DFT results

We ran HSE06 on H interstitial near the amorphous Al2O3/amorphous SiO2 interface (host a-Al2O3, depth from interface 2: 2.5 Å, bonded neighbors: 1 O at q = +1, 2 Al at q = -1) (remark: one site in one model; its depth differs with its charge) and found that its net spin magnetic moment in charge state +1 is 0.00 μB, its shortest bond length of the H atom, to O, charge state +1 is 0.969 Å and its Q(H) from IAO analysis, charge state +1 is 0.40 e.